{"compound": "MoVSi3Ge", "space_group": "Cm", "system": "+1.5% equibiaxial strain in (100)", "method": "DFT (LDA)", "atomic volume [A^3/atom]": 13.4}
{"compound": "AgRhCa", "space_group": "Imma", "method": "r2SCAN+rVV10", "atomic volume [A^3/atom]": 19.1}
{"compound": "Mg3Hg4Se2Te5", "space_group": "R3m", "method": "PET-MAD-S 1.6+D3(BJ) (machine-learned potential)", "atomic volume [A^3/atom]": 32.2}
{"compound": "Y6Al2CrN3", "space_group": "C2/m", "method": "PET-OMat-S (machine-learned potential)", "remark": "not the ground state", "atomic volume [A^3/atom]": 20.0}
{"compound": "CuAgAu2", "space_group": "P4/mmm", "method": "r2SCAN-L", "atomic volume [A^3/atom]": 16.4}
{"compound": "AlSF", "space_group": "P4/nmm", "method": "PET-OMat-S (machine-learned potential)", "remark": "doubtful: it relaxed to a cell whose proportions differ from the given one's by over 8%", "atomic volume [A^3/atom]": 15.6}
{"compound": "Mg2Si2Bi3Sb", "space_group": "C2", "method": "r2SCAN50+SOC", "atomic volume [A^3/atom]": 31.1}
{"compound": "Ru2MnNb", "space_group": "P4/mmm", "method": "DFT-HSE06", "atomic volume [A^3/atom]": 14.7}